r2SCAN+U predicts that Ca8WMo15O32 (C2) has a magnetic moment of 0.00 μB/atom.

r2SCAN gives ZrGe (Cmcm) a shear modulus of 72 GPa and a Young's modulus of 182 GPa.

r2SCAN predicts that WPt (P4/mmm) has a shear modulus of 158 GPa and a Young's modulus of 406 GPa.

HSE06 predicts that ZrW2O8 (C2/c) has a magnetic moment of 0.00 μB/atom.

r2SCAN+rVV10 gives stannite-type Cu2CdSnTe4 an electron effective mass of 0.18 m_e.

r2SCAN predicts that a (201)-oriented YPt2Si surface (Pnma) has a work function of 4.07 eV.

r2SCAN predicts that Bi3FeNb12O36 (P1) has a volume of 12.9 Å³/atom.

r2SCAN predicts that Hf2Ga (I4/mcm) has a shear modulus of 73 GPa and a Young's modulus of 183 GPa.

a hydrogen-like model (on r2SCAN+rVV10's band mass) predicts that the F_i defect in stannite Cu2CdGeTe4 (remark: a hydrogen-like estimate) has a defect's acceptor level, above the valence-band top of 0.04 eV and a defect's deepest level, from the nearer band edge of 0.04 eV.

r2SCAN+rVV10 gives naldrettite (Pd2Sb) a formation energy of -0.46 eV/atom.

band alignment (HSE06, as a correction to r2SCAN+rVV10) gives a (10-11)-oriented SrZn2As2 surface (P-3m1) (against: InP) a barrier for electrons from InP by HSE06 of 1.47 eV, a barrier for holes from InP by HSE06 of -1.70 eV and a limiting barrier from InP by HSE06 of -1.70 eV.

r2SCAN gives CeNb2N4 (Pnma) a largest atomic moment of 0.40 μB, a magnetisation of 0.00 T, a size of the spin polarisation at Fermi level of 0.00 % and a lead of parallel spins over the best other order of -6 meV per magnetic atom.